Computed values

the gas-phase reaction Hf(OMe)4(PH3) → Hf(OMe)4 + PH3 was studied in ωB97M(2)//PBE0-D3(BJ) (remark: not checked against measurements), where its bond dissociation enthalpy at 298 K equals 12.2 kJ/mol. Within PBE0-D3(BJ), gaseous TaH3Cp2 is found to have a shortest Ta-C distance (centre to ligand) of 2.372 Å, a longest Ta-C distance (centre to ligand) of 2.39 Å, a shortest Ta-H distance (centre to ligand) of 1.741 Å, a longest Ta-H distance (centre to ligand) of 1.755 Å, an intrinsic atomic orbital charge on the central Ta of 0.73 e and a Bader charge on the central Ta of 1.89 e. A surface Zr atom (bonded to 6 O, and to Cl of the adsorbate; 1.4 Å below the adsorbate-free surface's top heavy atom; one of 2 alike) beside reacted AlCl3 (split into AlCl2 (on O and Zr) and Cl (on Zr)) on clean (-111) face of ZrO2 in the monoclinic phase (surface coverage 0.75 nm⁻²) was studied in HSE06 ΔSCF on r2SCAN+rVV10 geometries (remark: its lab check passed, but had no case like this; other products may be lower; less sure for a transition metal in a compound), where its core-level Zr 3d5/2 binding-energy shift (relative to the substrate's own line) equals 0.02 eV. The Sb–vacancy pair (Sb_Si–V_Si) in Si (charge 0, spin 1/2, about Cs symmetry, nucleus: Si with 3 Si at 2.34 to 2.35 Å, with the most spin) was studied in DD-PBE0 on HSE06 geometries (remark: the ground state is unsure; the isotropic part lacks core polarization), where its isotropic ²⁹Si hyperfine coupling a equals -273 MHz and its axial ²⁹Si hyperfine coupling b (A∥ = a + 2b) equals -50.7 MHz. Within LC-ωPBE-D3(BJ)/SMD//B3LYP-D4, the aqueous cleavage of the Si-N bond of Si(NH2)3-N(SiH3)2 (a cluster model of silicon nitride) by NH2OH (by its O) (3 additional explicit H₂O, etchant at 1 mol L⁻¹, associative reaction path) (remark: this method missed its lab check) is found to have a Gibbs energy of the third intermediate relative to the separated reactants (adduct, 25 °C) of -6.7 kJ/mol, a Gibbs energy of the fourth transition state relative to the separated reactants (Si-N breaks, 25 °C) of 67.2 kJ/mol and a Gibbs energy of the product complex relative to the separated reactants (25 °C) of -24.9 kJ/mol. The reaction Ga* + 3 F* + Ga(NMe2)3(g) → Ga vacancy + GaF2(NMe2)(g) + GaF(NMe2)2(g) at a top Ga atom (originally bonded to 5 F) on GaF3(01-12) at its fivefold site (2.01 nm² cell) was studied in rev-vdW-DF2//r2SCAN+rVV10 (remark: r2SCAN+rVV10 missed its lab check on which materials etch), where its overall reaction energy per atom removed equals 3.23 eV. Within r2SCAN+rVV10//rev-vdW-DF2, the conversion of adsorbed CH2C(O)O and adsorbed oxygen into adsorbed CHC(O)O and adsorbed OH on Ir(111) (remark: the same calculation in rev-vdW-DF2 missed its lab check) is found to have an activation barrier from the separately adsorbed reactants of 1.65 eV. interstitially dissolved nitrogen at the asymmetric 70° boundary between (10 -6 -4 1) and (8 -6 -2 -9) facing planes in hcp ruthenium (number 16 of 130 candidate sites, most stable first, ranked by a machine-learned force field, solute areal density 0.99 nm⁻²) was studied in r2SCAN + Landauer transport (remark: this method missed its lab check on pure metals' clean boundaries), where its specific resistance added to the clean boundary's equals -0.013 fΩ m², its specific resistance equals 0.747 fΩ m², its mean electron reflection probability (incident from the (10 -6 -4 1) grain) equals 51.1 %, its mean electron reflection probability (incident from the (8 -6 -2 -9) grain) equals 57.0 % and its Landauer conductance per area equals 0.7245 ×10¹⁵ S/m². Within r2SCAN, the Σ7 (321)[-111] symmetric tilt grain boundary in rock-salt TiC (remark: not checked against measurements) is found to have a work of separation of 3.96 J/m². the gas-phase reaction MoO2(acac)2 → MoO2(CH3C(O)CHC(CH2)O) + Hacac (Hacac: acetylacetone (enol), acac: acetylacetonate) was studied in optB88-vdW//PBE0-D3(BJ) (remark: the same calculation in ωB97M-V missed its lab check on main-group barriers; the saddle lies below the separated products), where its activation enthalpy at 298 K (one step) equals 155.3 kJ/mol. CO on p(2×1)-O/W(110), 0.5 ML O in threefold hollows (0.88 intact molecules per nm²) was studied in RPBE, where its shortest bond from adsorbate C to surface W equals 2.04 Å. gaseous SeCl(OH) was studied in PBE0-D3(BJ), where its Se-Cl distance (centre to ligand) equals 2.161 Å, its Se-O distance (centre to ligand) equals 1.773 Å, its intrinsic atomic orbital charge on the central Se equals 0.54 e and its Bader charge on the central Se equals 0.82 e.